First-principles data

AsSbSTe₂, two-dimensional crystal, in-plane strain: +0.8%, biaxial | HSE06+D3(BJ) | computed minimum direct band gap 1.481 eV
trigonal ordered GaSe₀.₂₅S₀.₇₅ (P3m1) | LDA | enthalpy of formation -0.7 eV/atom
hexagonal TiSe (titanium selenide) (P6₃/mmc), ε_biax = -1.2% in the (0001) plane | SevenNet-l3i5 (machine-learned potential) | lowest optical-branch frequency at the BZ center (negative for an imaginary mode) 152.2 cm-1
trigonal ZnSnPAs (P3m1) | rSCAN (remark: doubtful: it includes the strain energy of another functional's geometry) | enthalpy of formation -0.2 eV/atom